Calculated properties

DFT (PBEsol) gives Co2PdNi (R-3m) a DOS near EF (about ±0.2 eV) of 1.192 states/eV per atom, a spin polarization around the Fermi energy of -63.93 % and a maximum local spin moment of 1.748 μB.
DFT (PBE) gives monoclinic TiZrSi2 (P2_1/m, No. 11) (under biaxial strain of -0.5% in the (010) plane) a DOS near EF (about ±0.2 eV) of 0.297 states/eV per atom, a total energy per atom referenced to zero strain of 0.710 meV per atom and an average in-plane normal stress (+ tensile, − compressive) of -1.359 GPa.